First-principles data

- monoclinic ZnSiO3 (zinc metasilicate) (C2/m), (100) slab, 17.6 Å film: DFT (PBEsol) mean distance to the nearest neighbour 1.800 Å, distance between the film's outermost nuclei 16.99 Å, shortest distance between two atoms 1.652 Å
- HT-clinoenstatite magnesium metasilicate(001) surface, 5.0 Å film: DFT (PBE) surface energy 1.03 J/m2
- Cu3TaTe2Se2 (Cmm2): LDA (VWN) (remark: doubtful: it includes the strain energy of another functional's geometry) energy of mixing from Cu3TaTe4 and Cu3TaSe4 in the P-43m structure 1.427 meV/atom
- MgSb2 (P21/m), (010) surface, 10.1 Å film: DFT (PBEsol) work function 4.10 eV